| Formula | Symmetry | System | Method | Remark | Result |
|---|---|---|---|---|---|
| Ag₂N₂C₂SO | #6 | - | LDA | - | shear modulus (Hill average) 4.11 GPa; Young's modulus (Hill average) 11.56 GPa; highest zone-centre vibration of the computed cell 2249 cm⁻¹; Poisson's ratio (Hill average) 0.406; longitudinal speed of sound in a polycrystal 2.485 km/s; transverse speed of sound in a polycrystal 0.991 km/s |
| Au₉Nb₂Ti | #164 | - | MACE-MPA-0 (machine-learned potential) | - | elastic constant C44 18.46 GPa; Poisson's ratio (Hill average) 0.429; longitudinal speed of sound in a polycrystal 3.393 km/s; transverse speed of sound in a polycrystal 1.194 km/s; elastic Debye temperature 153.6 K |
| Ni₂TiP₂ | #139 | on the lattice of ScNi2P2 | optPBE-vdW | - | calculated band gap 0.0 eV |
| PtSnTe3S | P3m1 | - | r²SCAN+SOC | - | density of states within about 0.2 eV of the Fermi level 0.484 states/eV per atom |
| ordered Al₁.₅Ga₀.₅PN | #139 | - | r2SCAN | - | energy of formation -0.1 eV/atom |
| Ge3P4 | P-43m | - | PBEsol | - | longitudinal speed of sound in a polycrystal 5.355 km/s; transverse speed of sound in a polycrystal 3.248 km/s; elastic Debye temperature 395.6 K |
| ordered Mg₀.₅Hg₀.₅Se₀.₇₅Te₀.₂₅ | #160 | -1% biaxial strain in the (11-20) plane | MACE-MPA-0 (machine-learned potential) | without LO-TO splitting | top optical phonon 291 cm-1 |
| ordered AlP₀.₅As₀.₅ | #166 | - | N12-SX | - | calculated smallest direct gap 1.336 eV |